Calculated properties

Formula & System & Theory & Remark & Zn 1s BE shift (initial state only) vs. mean Zn BE of the defect-free film [eV] & Zn 1s binding energy shift in the initial-state approximation, relative to the same atom without the defect [eV] \\
\hline
amorphous InGaZnO4 of low density (5.53 g/cm³) & Zn atom (bonded to 4 O; to 5 O without the defect; 3.78 Å from the defect) at an O vacancy (charge +2; the missing O was bonded to 2 In and 1 Ga; nearest metals In at 2.4 Å, In at 2.5 Å, Ga at 2.9 Å, Ga at 3.0 Å and Zn at 3.1 Å) & r2SCAN & not checked against measurements; a learned potential made the glass; without the cell's charged background, about 0.2 eV higher per unit of positive charge; with the core hole its sign may differ & 0.27 & 0.33 \\